PBE0-D3(BJ)//ωB97X-D3(BJ) gives the gas-phase protolysis SiH(N(CH3)2)3 + CH3OH → Si(N(CH3)2)3(OCH3) + H2 (remark: the same calculation in ωB97M-V missed its lab check on activation energies) a Δ‡H at 298 K (singlet PES, referenced to separated reactants) of 118.3 kJ/mol.
CCSD(T)//ωB97X-D3(BJ) gives the metathesis reaction TaH3I2 + SiH4 → TaH4I + SiH3I in the gas phase (remark: not checked against measurements; the saddle lies below the separated products; its basis overbinds saddles with such heavy atoms, so the barrier is probably too low) a Δ‡H at 298 K (singlet PES, referenced to separated reactants) of 50.0 kJ/mol.
ωB97M-V//ωB97X-D3(BJ) predicts that the gas-phase abstraction Sc(MeCp)3 + OH → Sc(cyclo[C(CH2)CHCHCHCH])(MeCp)2 + H2O (remark: this method missed its lab check on activation energies; the saddle lies below the separated products) has an enthalpy of the doublet transition state relative to the separated reactants at 298 K of -172.9 kJ/mol.
ωB97M-V//ωB97X-D3(BJ) predicts that the gas-phase ligand exchange NiH(tmeda)Cl + SiH4 → NiH2(tmeda) + SiH3Cl (tmeda: tetramethylethylenediamine) (remark: not checked against measurements; a ground state's spin is unsure) has a Δ‡H at 298 K (singlet PES, referenced to separated reactants) of 76.1 kJ/mol.